Computed values

## Si2SO3 (C2)
GAM results
maximum zone-centre phonon frequency ω_max of the modelled cell: 1047 cm⁻¹
enthalpy of mixing ΔH_mix from the I-42d end members SiS2 and SiO2: 56.34 meV/atom

## MgBeC4 (magnesium beryllium carbide) (Cmmm)
r2SCAN+rVV10 results
maximum zone-centre phonon frequency ω_max of the modelled cell: 2017 cm⁻¹

## B2 AlIr
PBEsol results
maximum zone-centre phonon frequency ω_max of the modelled cell: 347.1 cm⁻¹
Hill-averaged Poisson ratio: 0.302
longitudinal sound velocity vl (polycrystalline): 5.413 km/s
aggregate shear-wave velocity VS: 2.881 km/s
θD^el: 403.8 K

## RbNa2H3 (rubidium sodium hydride) (Immm)
r²SCAN results
maximum zone-centre phonon frequency ω_max of the modelled cell: 926.8 cm⁻¹

## CoIrSb2Te2 (P21)
HSE06 results
maximum zone-centre phonon frequency ω_max of the modelled cell: 259.0 cm⁻¹
enthalpy of mixing ΔH_mix from the P213 end members IrSbTe and CoSbTe: 8.462 meV/atom

## silver gallium sulfide (P3m1)
HSE06 results
maximum zone-centre phonon frequency ω_max of the modelled cell: 367.1 cm⁻¹

## ScGaN2 (scandium gallium nitride) (P1)
r²SCAN results
maximum zone-centre phonon frequency ω_max of the modelled cell: 653.2 cm⁻¹
enthalpy of mixing ΔH_mix from the F-43m end members GaN and ScN: 68.75 meV/atom

## CsKAgSb (Ama2)
r²SCAN results
maximum zone-centre phonon frequency ω_max of the modelled cell: 187.9 cm⁻¹

## tetragonal tungsten trioxide (P4/ncc), under biaxial strain of -2% in the (001) plane
r²SCAN results
maximum zone-centre phonon frequency ω_max of the modelled cell: 1084 cm⁻¹
strain-induced change in total energy: 6.807 meV/atom
mean in-plane stress σ∥ (positive = tensile): -4.313 GPa

## Cs2SrMnI4Br2 (I4/mmm)
HSEsol results
maximum zone-centre phonon frequency ω_max of the modelled cell: 192.8 cm⁻¹
maximum local spin moment: 4.601 μB

## K2AuBr3Cl (Amm2)
r²SCAN results
maximum zone-centre phonon frequency ω_max of the modelled cell: 234.6 cm⁻¹
enthalpy of mixing ΔH_mix from the P4/mmm end members K2AuBr4 and K2AuCl4: 0.001 meV/atom

## Pb3SrO4 (lead strontium oxide) (Cmmm)
r²SCAN results
maximum zone-centre phonon frequency ω_max of the modelled cell: 402.8 cm⁻¹

## Ge2Sn5Si (Cmm2)
GFN1-xTB (tight binding) results
remark: doubtful: it relaxed to a cell whose proportions differ from the given one's by over 8%
maximum zone-centre phonon frequency ω_max of the modelled cell: 376.2 cm⁻¹
enthalpy of mixing ΔH_mix from the Cmme end members GeSi3 and GeSn3: 6.735 meV/atom

## La5YMo2O12 (lanthanum yttrium molybdenum oxide) (P1)
r²SCAN results
remark: not the ground state
maximum zone-centre phonon frequency ω_max of the modelled cell: 568.1 cm⁻¹
enthalpy of mixing ΔH_mix from the R-3 end members Y3MoO6 and La3MoO6: 6.325 meV/atom

## LiCa2PSe (P4/mmm)
PBEsol results
maximum zone-centre phonon frequency ω_max of the modelled cell: 717.8 cm⁻¹

## CdHg2S3 (cadmium mercury sulfide) (P1)
HSE06+D3(BJ) results
maximum zone-centre phonon frequency ω_max of the modelled cell: 352.9 cm⁻¹